Computed values

hexagonal WS3 (tungsten trisulphide) in P6/mmm, at a pressure of 2 GPa / GFN1-xTB (tight binding) / DOS within ~0.4 eV of EF: 0.296 states/eV per atom
monoclinic MoW3S6Se2 in Cm / PBE+D3(BJ) / reciprocal of the direction-averaged inverse hole effective mass: 0.714 m0
Pt2BC2 in I4/mmm / SevenNet-l3i5 (machine-learned potential) / E_f: 0.95 eV/atom
trigonal SnSi5 in P3m1 / DFT-PBEsol / lattice parameter along the a axis: 3.966 Å / cell parameter along the c axis: 9.769 Å / crystallographic density Dx: 3.233 g/cc / average nearest-neighbor distance: 2.384 Å